With r2SCAN+D4, we obtain for AuPS2 [Cm] (+0.8% uniaxial strain along [001]) an E(ε) − E(0) of 0.192 meV per atom and an applied uniaxial stress (σ > 0 for tension) of 0.416 GPa.
With DFT (LDA), we obtain for tetragonal ordered Mg0.5Cd0.5Se [P-4m2, No. 115] ((100) plane strained biaxially by -1.5%) an E(ε) − E(0) of 3.040 meV per atom and a ⟨σ∥⟩ (tension positive) of -1.144 GPa.
Calculations on rhombohedral Li4SrSb2 [R-3m, No. 166] (under +4.5% shear between [1-100] and [0001]) with rev-vdW-DF2 yield an E(ε) − E(0) of 2.897 meV per atom and a shear stress of 0.868 GPa.
With PET-OMat-S (machine-learned potential), we obtain for tetragonal GaB2N2P [I-4m2, No. 119] ((001) plane strained biaxially by +1.2%) an E(ε) − E(0) of 3.222 meV per atom and a ⟨σ∥⟩ (tension positive) of 4.366 GPa.